| formula | space group | case | theory | remark | result |
|---|---|---|---|---|---|
| amorphous InGaZnO4 of low density (4.75 g/cm³) | - | Ga atom (bonded to 4 O; 3.16 Å from the defect) at an O vacancy holding one H (charge -1; as H on metal; the missing O was bonded to 3 In; nearest metals In at 1.6 Å, In at 1.9 Å, In at 2.1 Å, Zn at 3.0 Å and Zn at 3.3 Å) | r²SCAN | such values missed their lab check; a learned potential made the glass; it may ionize in a larger cell; metals trap two of the electrons, and in HSE06 such forms are almost never as stable as charge +1 | gallium-71 quadrupolar coupling C_Q -17.5 MHz; electric field gradient asymmetry parameter 0.80 |
| gaseous WHF5 | - | name: pentafluorohydridotungsten | binary-encounter-Bethe (BEB) theory on Hartree-Fock orbitals with an ωB97M-V threshold | not checked against measurements; Hartree-Fock's electronic state may differ from DFT's | maximum total EI cross section 8.27 Å²; electron energy at which the ionization cross section peaks 123 eV |
| HfO2 | Pca21 | Al on Hf's site next to Si on Hf's site, charge -3, C1 symmetry, local vibrational mode: the highest of 2, mainly a stretch of O-Si | PBEsol at r²SCAN's lattice | its lab check passed, but had no case like this | wave number within the harmonic approximation 806 1/cm |
| wurtzite aluminum nitride | #186 | antimony substituting for aluminum, charge +2, no free-carrier scattering, 1e20 defects/cm³, 300 K, relaxation-time approximation | r²SCAN + T-matrix and Boltzmann transport | this method missed its lab check on dopants that give free carriers; the defect's scattering is probably a little low | phonon frequency at 50% cumulative lattice thermal conductivity 5.5 THz; phonon mean free path at 50% cumulative thermal conductivity 91 nm |